Computed values

Task: estimate the r2SCAN+rVV10 result for Ba3HgSn2 [Pmn21].
Answer: enthalpy of formation -0.7 eV per atom